DFT results

Ag₂RhCl₆ (R-3), neutral interstitial oxygen atom, vs. pure elements, 36 atoms/cell
functional: DFT (LDA)
remark: doubtful: it includes the strain energy of another functional's geometry
energy of formation: 1.46 eV

(11-20)-oriented MgLaNi₂Si₂ surface (P-3m1), slab thickness = 8.2 Å
functional: DFT-PBEsol
near-Fermi-level density of states (DOS, window half-width ≈ 0.2 eV): 0.774 states/eV per atom

TiV₅Pd₂ (P-4m2), molybdenum-on-titanium substitution, site fraction 1/4
functional: DFT-r2SCAN
ΔE_sub: 0.73 eV

SrPdSi₃ (I4mm), tin-on-silicon substitution (5-fold site), site fraction 1/27
functional: r²SCAN+SOC
remark: doubtful: it includes the strain energy of another functional's geometry
ΔE_sub: 0.24 eV

(100)-oriented K₂HgGeSe₄ surface (I-42m), slab thickness = 15.9 Å
functional: HISS
remark: doubtful: it includes the strain energy of another functional's geometry
surface energy σ: 0.19 J/m²

HfZr2MoC4 (R3m), neutral Hf-on-Zr antisite (site 1 of 2), 32-atom cell
functional: DFT-HSE06
near-Fermi-level density of states (DOS, window half-width ≈ 0.4 eV): 0.171 states/eV per atom

(110)-oriented Ru₄FeGa₅ surface (P4/mmm), slab thickness = 8.4 Å
functional: DFT-r2SCAN
net magnetic moment μ: 0.38 μB per atom

strontium yttrium oxide (Cmcm)
functional: DFT-r2SCAN
remark: doubtful
mh* (harmonic average over directions): 1.498 mₑ

Hf3N4 (R-3m), (11-20) surface, 8.5 Å film
functional: HSE12
calculated VBM–CBM gap: 2.00 eV
expt.: bulk Hf3N4 (cubic Th3P4 type, I-43d): band gap = 1.8 eV (nearly direct; spectroscopy combined with theory, soft X-ray spectroscopy)

ordered In₀.₃₇₅Ga₀.₆₂₅Se₀.₅S₀.₅ (P3m1), tellurium-on-selenium substitution (site 2 of 4), site fraction 1/12
functional: M06-2X
calculated largest spacing between adjacent energy levels near the Fermi level: 4.086 eV
calculated E_LUMO − E_HOMO: 4.086 eV

PbB₂O₃F₂ (P31m), freestanding sheet, layer count 1
functional: rev-vdW-DF2
remark: doubtful
EA: 7.30 eV

Lu3Sc3Ru4Al2 (I4/mmm)
functional: OFR2
remark: doubtful: it includes the strain energy of another functional's geometry
E_form: -0.52 eV atom⁻¹

IrCo₄ (I4/mmm), neutral interstitial hydrogen atom, 25-atom host supercell, Co-rich regime
functional: MACE-MPA-0 (machine-learned potential)
energy of formation: 0.08 eV

(100)-oriented BaScAu surface (P4/nmm), slab thickness = 9.6 Å
functional: r²SCAN+D3(BJ)-ATM
near-Fermi-level density of states (DOS, window half-width ≈ 0.2 eV): 1.289 states/eV per atom

Ca2CuGa3Al4 (C222), In substituting for Ga (5-fold site), 1 in 9
functional: DFT-PBEsol
near-Fermi-level density of states (DOS, window half-width ≈ 0.4 eV): 0.277 states/eV per atom

Sc₃Te₄ (Cmmm), chlorine-on-tellurium substitution (5-fold site), site fraction 1/16
functional: DFT-r2SCAN
cell length a: 8.339 Å
unit-cell parameter b: 11.53 Å
c: 4.112 Å
mean dopant-site bond length (CN = 5): 2.955 Å
change in average atomic volume: -1.145 %

magnesium orthovanadate (Cmce), gallium-on-magnesium substitution (site 2 of 2), site fraction 1/6
functional: DFT-r2SCAN
net magnetic moment of the simulation cell (spin only): 1 μB
largest single-site spin moment (m_max): 0.364 μB

Hf₄MoPd₃ (P4/mmm)
functional: DFT-r2SCAN
V/N: 18.1 Å^3/atom

Sc5FeZn4 (P4/mmm)
functional: DFT-r2SCAN
bulk modulus: 89 GPa

HCoOCl (P63mc)
functional: DFT-PBEsol
remark: doubtful: the gap is so narrow that the bands may be crossed or inverted
calculated VBM–CBM gap: 0.10 eV

SrAg₅ (F-43m), zirconium-on-strontium substitution, site fraction 1/4
functional: DFT-HSE06
near-Fermi-level density of states (DOS, window half-width ≈ 0.4 eV): 0.363 states/eV per atom

(001)-oriented TiNbSi₄ surface (C2/m), slab thickness = 7.2 Å
functional: DFT (LDA)
remark: doubtful: it includes the strain energy of another functional's geometry
surface energy σ: 1.97 J/m²

La₃CoAl₃Sn₂ (P31m), neutral missing tin atom, vs. pure elements, 27 atoms/cell
functional: LAK
remark: doubtful: it includes the strain energy of another functional's geometry
energy of formation: 1.37 eV

ordered In₀.₅Ga₀.₅Se (C2/m), freestanding sheet, number of layers: 2
functional: rev-vdW-DF2
effective mass of electrons: 0.14 mₑ

In₃P₂As (C2)
functional: DFT-PBEsol
V/N: 26.3 Å^3/atom

Bi₄Sb₂Se₃Te₆ (P3m1), neutral missing bismuth atom (site 2 of 4), 45-atom supercell
functional: DFT-r2SCAN
remark: doubtful: the moment doesn't fit the electron count, so bands are partly filled on this k-mesh
net magnetic moment of the simulation cell (spin only): 1.482 μB
largest single-site spin moment (m_max): 0.384 μB

(11-20)-oriented LiNbO3-type magnesium titanate surface (R3c), slab thickness = 5.1 Å
functional: DFT-r2SCAN
surface energy σ: 1.41 J/m²

ordered K₁.₅Na₀.₅ZnSn (Pm), strontium-on-potassium substitution (site 3 of 3), site fraction 1/12
functional: DFT-r2SCAN
cell length a: 6.523 Å
unit-cell parameter b: 5.989 Å
c: 6.887 Å
mean dopant-site bond length (CN = 14): 3.788 Å
change in average atomic volume: -1.827 %

Zn₆S₅Se (C222)
functional: DD-RSH-CAM
calculated largest spacing between adjacent energy levels near the Fermi level: 3.726 eV
calculated E_LUMO − E_HOMO: 3.726 eV

VPtS₄ (C2/m), freestanding sheet, number of layers: 2
functional: rVV10
cleavage energy: 0.51 J/m²

(010)-oriented La₂AlSi surface (Amm2), slab thickness = 4.5 Å
functional: r²SCAN+SOC
surface energy σ: 1.11 J/m²

ordered Mg₁.₅Zn₀.₅SnO₄ (Imm2), neutral missing oxygen atom (next to 1 Mg, 2 Sn and 1 Zn), vs. pure elements, 28 atoms/cell
functional: DFT-HSE06
remark: doubtful: it includes the strain energy of another functional's geometry
energy of formation: 4.71 eV